First-principles data

Calculations on Ba7In3O2 in Cmmm with r²SCAN yield a calculated band gap of 0.0 eV.

With r2SCAN+rVV10, we obtain for Bi4Te5S in R-3m a volume of 34 Å³ per atom.

Calculations on Mg4Te3S in Pmm2 with HSE yield a calculated band gap of 2.6 eV.

Calculations on Ru15CuB24 in P3m1 with r²SCAN yield a calculated band gap of 0.0 eV.

Calculations on Al2GeSe in I-42d with r2SCAN+rVV10 yield a density of 3.63 g/cm³, an energy above competing phases of 19 meV/atom and a cohesive energy of 3.98 eV/atom.

With r²SCAN, we obtain for a (103)-oriented surface of Ca3YIn4 in P4/mmm a surface energy of 0.8 J/m².

With r2SCAN+rVV10, we obtain for Li2TlBr5 in Cm a net moment of 0.0 μB per atom.

Calculations on FeAs2O6 in P-31m with HSE yield a calculated least direct gap of 2.70 eV, a density of 5.49 g/cm³ and an energy above competing phases of 14 meV/atom.

With RPBE, we obtain for a (011)-oriented surface of Sr3Bi5 in Fdd2 an adsorption energy of whole CO2 in RPBE of -0.75 eV.

With Slack's formula on r2SCAN's elastic constants, we obtain for Sr2Zn3As2O2 in I4/mmm a lattice thermal conductivity at 300 K by Slack's formula of 8.3 W/(m K).

With r²SCAN, we obtain for Cu2GaSe2S in Cc a net moment of 0.0 μB per atom.

With r²SCAN, we obtain for a dilute Ir dopant in Zr2GaC MAX phase a heat of solution of Ir of 0.08 eV, a heat of solution of Ir at saturation of 1.43 eV and a change of volume by one atom of Ir of -5.3 Å³.

With r²SCAN, we obtain for Ba3Ge5 in Cmcm a volume of 29 Å³ per atom.

Calculations on Ag in an interstitial position in Sc2In4O9 in P-3c1 with the study of a defect (r2SCAN, against HSE06's band edges) yield a defect's formation energy in mid-gap, under the growth that favours it of 3.08 eV and an interstitial's formation energy in mid-gap, from its element of 3.08 eV.

With r²SCAN, we obtain for Cu2HgSnTe3Se in Cm a density of 6.54 g/cm³, an energy above competing phases of 16 meV/atom and a cohesive energy of 2.82 eV/atom.

Calculations on BeP2 in C2/c with r²SCAN yield a shear modulus of 78 GPa and a Young's modulus of 183 GPa.

With r²SCAN, we obtain for La3Si in Pnma a shear modulus of 19 GPa and a Young's modulus of 47 GPa.

Calculations on the (112) surface of Tb3Au3Ga8 in Immm with r²SCAN yield a surface energy of 1.0 J/m².

Calculations on ScAu2 in I4/mmm with r²SCAN yield a bulk modulus of 132 GPa.

With r²SCAN, we obtain for a (150)-oriented surface of MgNiAl4 in Cmcm (non-spin-polarized) a work function of 4.2 eV.

Calculations on a (001)-oriented surface of Ta5GaB2 in I4/mcm with RPBE yield an adsorption energy of OH by RPBE of -2.033 eV.

Calculations on Pd4Si in Cmmm with r²SCAN yield an energy of formation of -0.5 eV per atom.

Calculations on Ta5B2P in I4/mcm with r²SCAN yield an energy of formation of -0.8 eV per atom.

Calculations on UTc2Ni in P4/mmm with r²SCAN yield a volume of 15 Å³ per atom.